Calculated properties

formula & space group & case & method & remark & common logarithm of the vacancy content per matrix atom that puts half of the He in He–vacancy complexes at 100 °C & common logarithm of the vacancy content per matrix atom that puts half of the He in He–vacancy complexes at 400 °C & common logarithm of the vacancy content per matrix atom that puts half of the He in He–vacancy complexes at 800 °C \\
\hline
ZrN & Fm-3m & He trapped at a vacancy of N & r2SCAN meta-GGA & not checked against measurements & -12.3 & -7.4 & -5.1 \\
TiC & Fm-3m & He trapped at a vacancy of C & RPBE on rescaled r²SCAN geometries & not checked against measurements & -33.6 & -18.3 & -11.2 \\